First-principles data

With HISS, we obtain for the tin–carbon complex (Sn_Hf–C_O) in monoclinic HfO2 (P21/c, No. 14) (at the O site with 3 Hf neighbors (average distance 2.08 Å), spin moment 1 μB in the +3 charge state and 0 μB in the +2 charge state) (remark: it has rearranged away from the named sites; one charge is never the lowest (negative U)) a ΔQ in the one-dimensional configuration coordinate diagram (+3/+2) of 2.58 amu^½ Å and a largest single-atom relaxation between charge states +3 and +2 of 0.28 Å.